Sr2Zn4InAl3 [P-4m2], neutral Al-on-Zn antisite (site 1 of 3), 30-atom cell, from the pure elements / GGA-PBEsol / formation energy E_f -0.10 eV
Au2Cu4Sn5Bi [P3m1], neutral Au vacancy (site 1 of 2), 36-atom cell, from the pure elements / HSE (remark: doubtful: it includes the strain energy of another functional's geometry) / formation energy E_f 0.97 eV
ordered Hf0.25Ti0.75Zn [P4/mmm], neutral Hf vacancy, 32-atom cell, from the pure elements / DFT-LDA (remark: doubtful: it includes the strain energy of another functional's geometry) / formation energy E_f 2.83 eV
ordered Sn0.125Ge0.3125Si0.5625 [P1], neutral Si vacancy (site 2 of 9), 32-atom cell, from the pure elements / optB88-vdW (remark: doubtful: it includes the strain energy of another functional's geometry) / formation energy E_f 1.08 eV
MgRhPdGa [F-43m], neutral Pd vacancy, 32-atom cell, from the pure elements / GGA-PBEsol / formation energy E_f 1.42 eV
MgCdZn4O6 [Pm], neutral O vacancy (site 5 of 6), 24-atom cell, from the pure elements / mBEEF (remark: doubtful: it includes the strain energy of another functional's geometry) / formation energy E_f 4.77 eV
ScZr2Zn3 [P4/mmm], neutral Zn vacancy (next to 4 Sc and 4 Zr), 24-atom cell, from the pure elements / mBEEF (remark: doubtful: it includes the strain energy of another functional's geometry) / formation energy E_f 1.90 eV
TaNbNi [Fmmm], neutral Ni vacancy, 36-atom cell, from the pure elements / MACE-MPA-0 (machine-learned potential) / formation energy E_f 2.37 eV